{"formula": "tetragonal intermetallic W2Pb", "sg": "I4/mmm", "case": "(0 0 1) surface plane", "xc": "DFT (r2SCAN)", "work function [eV]": 4.5}
{"formula": "tetragonal intermetallic HfIrGa5", "sg": "P4/mmm", "case": "(1 1 2) surface plane", "xc": "DFT (r2SCAN)", "work function [eV]": 4.6}